Calculated properties

Formula & Symmetry & Case & Theory & Remark & Result \\
\hline
pristine Ru(0001) & - & surface Ru atom (bonded to 9 Ru, and to O of the adsorbate; level with the adsorbate-free surface's top heavy atom; one of 3 alike) beside intact adsorbed Si(OEt)4, coverage 0.99 per nm² & r²SCAN on r²SCAN+rVV10 geometries & - & ground-state q$_{Bader}$(Ru) 0.06 e; atoms-in-molecules (AIM) charge on Ru with the core vacancy present and its charge counted -0.21 e \\
reaction CH$_{2}$NH* → CH$_{2}$N* + H* on IrSi(011) & - & - & non-spin-polarized r²SCAN+rVV10//rev-vdW-DF2 in VASP & the same calculation in rev-vdW-DF2 missed its lab check; these minima needn't be the lowest & intrinsic forward barrier from the minimum immediately before the transition state 0.879 eV; reverse barrier height measured from the first local minimum past the saddle point 0.742 eV \\
a-InGaZnO$_{4}$ obtained at a quenching rate of 270 K ps⁻¹ & - & O atom (bonded to 2 In and 1 Zn; 2.84 Å from the defect) at an O vacancy (charge 0; the missing O was bonded to 2 In and 1 Ga; nearest metals Ga at 1.7 Å, In at 2.0 Å, In at 2.5 Å, Zn at 2.9 Å and In at 3.0 Å) & r2SCAN & not checked against measurements; a learned potential made the glass; with the core hole its sign may differ & initial-state contribution to the O 1s binding energy shift from the average over O atoms in the defect-free film -0.07 eV; ΔE$_{B}$(O 1s, initial state) with respect to the same site in the defect-free cell -0.05 eV \\
splitting of a free IF$_{2}$ molecule into neutral IF and F fragments & - & - & CCSD(T)//ωB97X-D3(BJ) & not checked against measurements & dissociation energy at 0 K 2.03 eV \\
wurtzite Al$_{0.75}$Sc$_{0.25}$N:Ge with 12.5% cation-site substitution and 4.17% of cation sites vacant for charge compensation & - & stress-free, one quasi-random Al28Sc12Ge6N48 cell & LDA & - & ε$_{⊥}$(0) relative to c at fixed strain 9.90; static relative permittivity ε$_{r}$ along c at constant strain 14.66 \\
gas-phase dissociative electron attachment e⁻ + CH2=CMeCOOMe → CH3C(CH2)CO2 + CH3⁻ & - & parent molecule: methyl methacrylate & CCSD(T)//ωB97X-D3(BJ) & not checked against measurements & thermochemical threshold at 0 K 3.67 eV \\
appearance of Br⁺ from gaseous SiH$_{3}$Br under electron impact (co-products: SiH$_{3}$ + 2 e⁻) & - & - & ωB97M-V//ωB97X-D3(BJ) & not checked against measurements & thermochemical threshold at 0 K 15.61 eV \\
vapor-phase conversion of Rh(CH$_{2}$CHCH$_{2}$)(CO) into RhH(CH$_{2}$CHCH$_{2}$)(SiHCl$_{2}$)(CO) via SiH$_{2}$Cl$_{2}$ oxidative addition & - & - & CCSD(T)//ωB97X-D3(BJ) & the same calculation in ωB97M-V missed its lab check on transition metals' reaction enthalpies; the bond is only partly broken in the product & enthalpy change of the reaction at 298 K -157.7 kJ mol⁻¹ \\
polar orthorhombic HfO$_{2}$ (space group 29) with cation-site Fe at 12.5% and compensating O vacancies on 3.12% of the O sublattice & - & stress-free, one quasi-random Hf28Fe4O62 cell, single domain, axis 1 the long one and 3 along the polarization as counted from fluorite & r2SCAN & not checked against measurements & elastic constant C$_{11}$ 303 GPa; elastic constant C$_{22}$ 366 GPa; elastic constant C$_{33}$ 368 GPa; elastic constant C$_{23}$ 121 GPa; elastic constant C$_{13}$ 81 GPa; elastic constant C$_{12}$ 114 GPa \\
gaseous Mo(C2H4)(CO)⁻ & - & doublet, anion of: carbonyl(ethylene)molybdenum & B2GP-PLYP-D3(BJ)//ωB97X-D3(BJ) & a ground state's spin is unsure & electronic energy of the sextet relative to the doublet 0.46 eV; E$_{elec}$(S = 3/2) − E$_{elec}$(S = 1/2) 0.47 eV \\
a-InGaZnO (In:Ga:Zn = 4:1:1) & - & O atom (bonded to 1 In and 2 Zn; 3.17 Å from the defect) at interstitial H (charge -1; as H on metal; nearest metals Zn at 1.7 Å, In at 2.1 Å, Ga at 2.2 Å, In at 3.2 Å and In at 3.7 Å) & LAK on r²SCAN geometries & such values missed their lab check; a learned potential made the glass; usually not the lowest form at this charge; includes a lasting rearrangement of the glass & ¹⁷O NMR quadrupolar coupling parameter C_Q 3.41 MHz \\
Hf(NEtMe)4 adsorbed on amorphous HfO2 with 6.7 OH per nm² & - & coverage 0.42 per nm², intact & HSE06-D3//r²SCAN+rVV10 & not checked against measurements; partly dissociated, with a bond stretched by over 18%; one small patch, and a learned potential made the glass; at best metastable, as a reacted form is lower in r2SCAN+rVV10 & adsorption energy, defined as E(adsorbate/surface) − E(surface) − E(free adsorbate) -2.07 eV \\
AlN(0001) with 0.75 ML NH$_{2}$ + 0.25 ML NH$_{3}$ on the surface Al atoms & - & reaction NH2* + BuPO3H2 → O2P(OH)Bu* + NH3 (BuPO3H2 = butylphosphonic acid), 1.00 nm² cell & r²SCAN+rVV10 & the polar slab has an unscreened field & transition-state Bader charge of the reacting Al atom 2.52 e; transition-state Bader charge of the reacting N atom -1.25 e; transition-state Bader charge of the reacting O atom -1.62 e; transition-state Bader charge of the reacting H atom 0.40 e \\
gaseous MoCp(allyl) & - & name: (allyl)(cyclopentadienyl)molybdenum & B2GP-PLYP-D3(BJ)//ωB97X-D3(BJ) & not checked against measurements; a ground state's spin is unsure; spin-contaminated & vertical electron affinity 0.57 eV \\
a-InGaZnO (In:Ga:Zn = 4:2:3) & - & Ga atom (bonded to 5 O at 1.87 to 1.99 Å), defect-free, quenched sample 6 & r²SCAN with semicore states & such values missed their lab check; a learned potential made the glass & ⁷¹Ga C_Q 15.8 MHz \\
w-Al$_{0.75}$Sc$_{0.25}$N with 12.5% O on the anion sublattice and 4.17% compensating vacancies on the cation sublattice & - & stress-free, one quasi-random Al34Sc12N42O6 cell, single domain & PBEsol & the same calculation in r2SCAN+rVV10 missed its lab check & d33 16.1 pm/V; d31 -5.8 pm/V; d15 -2.7 pm/V; d33,f piezo coefficient of a clamped thin film (c-axis direction) 9.88 pm/V \\
Ru-site Ti in amorphous Ru$_{80}$P$_{20}$ & - & mean over sites & r2SCAN & a learned potential made the glass & Bader charge on the Ti atom 1.46 e; atoms-in-molecules (AIM) volume of Ti 9.1 Å3; local magnetic moment of Ti 0.0 Bohr magnetons; d$_{min}$(Ti–X), X = any neighbouring atom 2.50 Å \\
the aqueous cleavage of the Ge-O bond of GeCl2(OH)-OGeH3 (a cluster model of GeO2) by water & - & 3 further explicit waters, in pure water, associative path & ωB97M-V/C-PCM//B3LYP-D4 & this method missed its lab check & free energy of the pre-reaction complex with respect to the isolated reactants at 25 °C 17.8 kJ mol⁻¹; G(TS1) − G(separated reactants) for Ge–O formation at 25 °C 28.7 kJ mol⁻¹; free energy of intermediate 1 (adduct) at 25 °C with respect to the separated reactants 13.3 kJ mol⁻¹; free energy of the hydrogen-transfer transition state TS2 with respect to the isolated reactants at 25 °C 24.8 kJ mol⁻¹; relative free energy at 25 °C of the adduct formed as the second intermediate, with the sum of the isolated reactants set to zero 29.4 kJ mol⁻¹; free energy of adduct intermediate IM3 with respect to the isolated reactants at 25 °C 15.3 kJ mol⁻¹ \\
chlorine diffusion from below toward the θ-CuAl$_{2}$(001) surface with Al termination & - & 1.4 Cl atoms/nm², from its most stable site 2.15 to 4.3 Å deep to that up to 2.15 Å deep & RPBE + harmonic transition-state theory on rescaled rev-vdW-DF2 geometries and vibrations & not checked against measurements; metastable, as a structure with a displaced host atom lies lower & log10 k (k in s⁻¹) at 200 °C 6.1; log10 k (k in s⁻¹) at 300 °C 7.2; log10 k (k in s⁻¹) at 400 °C 8.0 \\
CH3N(CH3)CH2CHN(CH3)CH3 adsorbed on Si-terminated CoSi2(111) & - & - & rev-vdW-DF2 & this method missed its lab check & E$_{f}$ [CH$_{4}$(g)/NH$_{3}$(g)/H$_{2}$(g) reference] 4.49 eV \\
gaseous GaCl(NH2)2⁺ & - & doublet, cation of: diamidochlorogallium & ωB97X-D3(BJ) & - & lowest spin population on any coordinated NH2 group from Hirshfeld analysis 0.04; highest Hirshfeld spin population of any NH2 group 0.93 \\
gas-phase reaction e + CF$_{3}$SO$_{3}$H → CF$_{3}$⁺ + SO$_{2}$(OH) + 2e & - & parent molecule: trifluoromethanesulfonic acid & CCSD(T)//ωB97X-D3(BJ) & not checked against measurements & thermochemical threshold at 0 K 11.99 eV \\
amorphous In-Ga mixed oxide with a molar In-to-Ga ratio of 3:1 & - & In atom (bonded to 7 O at 2.11 to 2.60 Å), defect-free, quenched sample 1 & r2SCAN & such values missed their lab check, which had only other elements; a learned potential made the glass & ¹¹⁵In nuclear quadrupole coupling constant (C_Q) -159 MHz; EFG asymmetry parameter η 0.79 \\
diamond cubic silicon & Fd-3m & ruthenium in an interstitial position ($\mathrm{Ru_{i}}$), charge 0, spin 1, about Td symmetry, nucleus: Si with 4 Si at 2.35 to 2.39 Å and 1 Ru at 2.74 Å, 2.74 Å from the atom with the most spin, mean of 6 alike & DD-PBE0 on HSE06 geometries & - & Voronoi spin population of the atom 0.015 electrons \\
Mo adatom at a close-packed step on Mo(110) with Ag at alternate step-edge sites & - & - & r²SCAN+rVV10 & the adatom is metastable, as it's lower once it enters or rearranges the surface; the slab's magnetism may be an artefact; the added element's arrangement is assumed & distance to the nearest Mo atom at the step's foot 2.41 Å; AIM atomic charge at the step's foot -0.10 e; absolute value of the Hirshfeld magnetic moment at the step's foot 0.02 Bohr magnetons \\
interstitial Mo in amorphous Si$_{4}$O$_{5}$N$_{2}$ & - & charge +2, Fermi level at mid-gap, mean over cells' lowest sites & r2SCAN & not checked against measurements; a learned potential made the glass & solution energy relative to bulk Mo 4.62 eV; solution energy relative to an isolated Mo atom -1.00 eV \\
gaseous MoCl3(PMe3)2 & - & name: trichlorobis(trimethylphosphine)molybdenum & ωB97X-D3(BJ) & - & lowest Hirshfeld spin population on one trimethylphosphine ligand 0.09; highest Hirshfeld spin population on one trimethylphosphine ligand 0.12 \\
reaction CoCp(CO)* → Co(Cp)* + CO* on Al/Co-terminated CoAl(110) & - & - & harmonic transition-state theory on RPBE//rev-vdW-DF2 & may include the slab's own magnetism & log10 k$_{b}$ (s⁻¹ per site, unit coverages) at 300 °C 5.0 \\
Mo_3 cluster on the clean distorted cubic TaN(100) surface & - & lowest flat-lying form & PBEsol & a soft, vacancy-free slab, unlike the real crystal & minimum intra-cluster Mo-Mo bond length 2.37 Å; minimum distance to surface N atoms 1.97 Å; total Bader charge of the cluster 0.24 e; m$_{s}$ of the cluster (Hirshfeld, net) 0.0 Bohr magnetons; metal–support adhesion energy of the whole cluster, with the free cluster held in its adsorbed shape (positive if bound) 9.28 eV \\
zircon-type hafnium silicate & - & hydrogen–titanium defect pair ($\mathrm{H_{i}}$–$\mathrm{Ti_{Hf}}$), charge +1, C1 symmetry & RPBE at r²SCAN's lattice & - & length of the defect's H-O bond 0.996 Å; H···A distance (A = nearest acceptor faced by the defect H, here O) 1.954 Å \\
surface reaction RhCl3(ads) + AlCl2(ads) → AlCl3(ads) + RhCl2(ads) on Al/Rh-terminated RhAl(110) & - & - & optB88-vdW//rev-vdW-DF2 & the same calculation in rev-vdW-DF2 missed its lab check; the path may rise further; only an estimate, as no saddle converged & energy barrier measured from the isolated adsorbed reactants 0.36 eV \\
gas-phase ion-pair formation e⁻ + Zn(dmae)2 → Zn(dmae)⁻ (rearranged) + dmae⁺ (rearranged) + e⁻ & - & dmae: 2-dimethylaminoethoxo & PBE0-D3(BJ)//ωB97X-D3(BJ) & not checked against measurements & thermochemical threshold at 0 K 7.84 eV \\